Simulation summary

Compound; Space group; System; Method; Result
CaIr3B2; No. 191; 193Ir Mössbauer spectrum; r2SCAN; isomeric shift of iridium referred to Ir metal -0.17 mm/s
Ba2IrNSe; No. 123; 193Ir Mössbauer spectrum; r²SCAN+rVV10; isomeric shift of iridium referred to Ir metal 2.09 mm/s
Mg2Ir2B; No. 71; 193Ir Mössbauer spectrum; r2SCAN; isomeric shift of iridium referred to Ir metal 0.30 mm/s
MoMnIrSi; No. 216; 193Ir Mössbauer spectrum; r2SCAN; "isomeric shift of iridium referred to Ir metal -0.13 mm/s; ΔEQ(Ir) 0.00 mm/s"
YRuIrGa2; No. 119; 193Ir Mössbauer spectrum; r2SCAN; isomeric shift of iridium referred to Ir metal -0.14 mm/s
Ir3Ga7; No. 229; 193Ir Mössbauer spectrum; r2SCAN; isomeric shift of iridium referred to Ir metal 0.16 mm/s
LiNd2IrO6; P21/c; 193Ir Mössbauer spectrum; r2SCAN; isomeric shift of iridium referred to Ir metal 0.08 mm/s
Mn2Ir; No. 62; 193Ir Mössbauer spectrum; r2SCAN; isomeric shift of iridium referred to Ir metal 0.72 mm/s
La2Ir2Si2B; No. 12; 193Ir Mössbauer spectrum; r2SCAN; isomeric shift of iridium referred to Ir metal 0.81 mm/s
Ta2Mn3Ir; R-3m; 193Ir Mössbauer spectrum; r2SCAN; isomeric shift of iridium referred to Ir metal 1.74 mm/s
Y2Ir3Ge; No. 166; 193Ir Mössbauer spectrum; r2SCAN; isomeric shift of iridium referred to Ir metal 0.36 mm/s
NaBaIrH6; No. 216; 193Ir Mössbauer spectrum; r2SCAN; "isomeric shift of iridium referred to Ir metal 0.40 mm/s; ΔEQ(Ir) 0.00 mm/s"